Relaxed structures from a DFT study of the gas-phase ligand exchange IrCl3 + Al(C2H5)3 → Ir(C2H5)Cl2 + Al(C2H5)2Cl

They can include metastable forms and fragments. Learned potentials proposed many of the starting structures.

The products' complex (1 Al, 6 C, 3 Cl, 15 H and 1 Ir atoms, triplet), relaxed in ωB97X-D3(BJ):
26
pbc="F F F"
Ir 1.023 1.572 -0.076
Cl 2.289 2.837 -1.388
Cl 1.867 -0.589 -0.876
Cl -0.743 0.361 0.874
Al -0.197 -1.441 -0.493
C -0.128 -3.008 0.658
H 0.302 -3.857 0.096
H 0.574 -2.818 1.49
C -1.513 -3.387 1.207
H -2.223 -3.619 0.395
H -1.958 -2.565 1.794
H -1.48 -4.27 1.868
C 0.887 2.95 1.409
H 0.297 3.746 0.91
H 0.263 2.533 2.214
C 2.211 3.471 1.948
H 2.823 2.652 2.358
H 2.028 4.187 2.768
H 2.799 3.979 1.172
C -1.255 -1.204 -2.111
H -0.93 -1.968 -2.842
H -2.307 -1.455 -1.881
C -1.175 0.192 -2.748
H -1.541 0.972 -2.06
H -1.775 0.271 -3.669
H -0.139 0.459 -3.015

The reactants' complex (1 Al, 6 C, 3 Cl, 15 H and 1 Ir atoms, triplet), relaxed in ωB97X-D3(BJ):
26
pbc="F F F"
Ir 1.519 -0.984 -1.774
Cl 2.154 -2.07 0.189
Cl 3.285 0.395 -1.581
Cl 0.793 0.085 -3.595
Al 0.26 -0.698 0.437
C -0.704 1.289 -0.592
H -1.034 0.879 -1.552
H -1.436 1.229 0.225
C 0.275 2.41 -0.6
H -0.244 3.339 -0.914
H 1.092 2.234 -1.315
H 0.703 2.598 0.396
C 0.633 0.175 2.145
H 1.555 0.773 2.037
H 0.916 -0.665 2.808
C -0.48 0.998 2.804
H -1.425 0.432 2.877
H -0.214 1.31 3.827
H -0.698 1.921 2.242
C -1.095 -1.963 -0.213
H -0.994 -2.908 0.346
H -2.145 -1.646 -0.115
C -0.77 -2.188 -1.696
H -1.158 -3.137 -2.107
H -1.131 -1.389 -2.353
H 0.342 -2.42 -1.925
